First-principles data

Hf2FePt in No. 123 was studied in r2SCAN meta-GGA, where its Hf-site μ_spin magnitude (incl. SOC) equals 0.19 μB, its Fe-site μ_spin magnitude (incl. SOC) equals 1.80 μB and its net spin moment μS from a spin-orbit calculation equals 1.06 μB per formula unit.
Within r2SCAN meta-GGA, NiPt5 in P-62m is found to have a Ni-site μ_spin magnitude (incl. SOC) of 1.09 μB and a net spin moment μS from a spin-orbit calculation of 2.47 μB per formula unit.
Within r2SCAN meta-GGA, FeRh2Pt6 in No. 136 is found to have a Fe-site μ_spin magnitude (incl. SOC) of 3.50 μB, a Rh-site μ_spin magnitude (incl. SOC) of 0.49 μB, a Pt-site μ_spin magnitude (incl. SOC) of 0.20 μB and a net spin moment μS from a spin-orbit calculation of 5.48 μB per formula unit.
Within r2SCAN+rVV10, Rb2Eu2SbAs in No. 99 is found to have a Eu-site μ_spin magnitude (incl. SOC) of 6.84 μB and a net spin moment μS from a spin-orbit calculation of 13.96 μB per formula unit.